When the ligand transfer F* + CCl4 → Cl* + CFCl3, which hands Cl to a top Al atom (originally bonded to 4 F and 2 O) on non-crystalline AlOF (1.39 nm² cell) is calculated with transition-state theory on r²SCAN+rVV10 (remark: this method missed its lab check on barriers; a higher saddle may lie on the way; one site of one small amorphous model; the starting site has a lower form), the log10 of the rate per vacant site in s⁻¹ for barrier crossing from the gas phase, 1 Torr and 150 °C is -6.0, the log10 of the rate per vacant site in s⁻¹ for barrier crossing from the gas phase, 1 Torr and 250 °C is -4.5, the log10 of the rate per vacant site in s⁻¹ for barrier crossing from the gas phase, 1 Torr and 350 °C is -3.5, the log10 of the kinetic constant in s⁻¹ for the adsorbed molecule passing over the barrier at 150 °C is -0.9, the log10 of the kinetic constant in s⁻¹ for the adsorbed molecule passing over the barrier at 250 °C is 1.6 and the log10 of the kinetic constant in s⁻¹ for the adsorbed molecule passing over the barrier at 350 °C is 3.3.

When an ordered alloy with Ag on 1 of 16 Mo sites in Mo (Im-3m, no. 229) (neutral Mo15Ag cell of symmetry Pm-3m, in tension along [100], other stresses relaxed) is calculated with r2SCAN, the volumetric strain at a tensile strain of 1% is 0.4 %, the volumetric strain at a tensile strain of 2.5% is 1.0 %, the volumetric strain at a tensile strain of 5% is 2.0 %, the volumetric strain at a tensile strain of 7.5% is 3.0 %, the volumetric strain at a tensile strain of 10% is 3.7 % and the volumetric strain at a tensile strain of 11.2% is 4.0 %.

We ran HSE06 ΔSCF on r²SCAN+rVV10 geometries on a C atom (bonded to 3 H and C; 1.8 Å above the adsorbate-free surface's top heavy atom) of intact adsorbed Ti(OiPr)4 on bare β-Si3N4(0001) (coverage 0.67 per nm²) (remark: its lab check passed, but had no case like this; the surface is metastable, as it has a lower form) and found that its C 1s core ionization energy (relative to the vacuum level of the surface with no adsorbate, calibrated using one experimental peak) is 290.78 eV.

We ran HISS on the (C(i)–P(C)) defect complex in 4H-SiC (P63mc, no. 186) (on the quasi-cubic site of C, net spin 0 μB at charge +3 and 1 μB at charge +2, in a metastable form at charge +3) (remark: it has rearranged away from the named sites; the pair isn't bound at some charges; such values missed their lab check) and found that its energy released on relaxing charge state +3 from the equilibrium geometry of charge state +2 to its own is 0.93 eV and its energy released on relaxing charge state +2 from the equilibrium geometry of charge state +3 to its own is 0.87 eV.

We ran PBEsol on the band of the bend of OH bonded to Si (mixed with the Si-O stretch of OH bonded to Si; 2 modes per cell) at the reacting site after the step O-H* + HfCl4 → O-HfCl3* + HCl on Si0.5Ge0.5(100), with OH on each dimer's Si and H on its Ge, on alternate sides of the row (1.2 nm² cell) (remark: not checked against measurements; one random arrangement of the alloy; the product may have lower forms) and found that its IR intensity per cell from the dynamic dipole normal to the surface is 74 km/mol.

When the band of the Al-N stretch of NH2 bonded to Al (mixed with the motion of the slab's own bonds; rock of NH2 bonded to Al; 5 modes per cell) at the reacting site after the step N-H* + HfCl4 → N-HfCl3* + HCl on AlN(10-10), with one NH2 on each top Al and one H on each top N (0.9 nm² cell) is calculated with rev-vdW-DF2 (remark: not checked against measurements; the product may have lower forms), the IR intensity per cell from the dynamic dipole normal to the surface is 47 km/mol.

We ran r2SCAN on interstitial hydrogen near the interface of SiO2 with Si0.5Ge0.5(001) pseudomorphically strained to Si (8.6 Å into the Si0.5Ge0.5 from interface 1, bonded to 1 Ge + 1 Si at charge +1, bonded to 1 Si at charge -1) (remark: one site in one model; a metastable level in HSE06; includes a wider rearrangement of the stack; the same calculation in HSE06 missed its lab check) and found that its defect transition level (+1/0) above EV of Si0.5Ge0.5 is 0.29 eV.

We ran RPBE on r²SCAN geometries on Be(Al) in Ru2Al3 (I4/mmm, no. 139) (the lowest of the inequivalent sites, rich limits set by the pure elements or spontaneous vacancies, ignoring other compounds) (remark: not checked against measurements) and found that its Be impurity formation energy in the Ru-rich limit, referenced to bulk Be is -0.31 eV and its Be impurity formation energy in the Al-rich limit, referenced to bulk Be is 0.81 eV.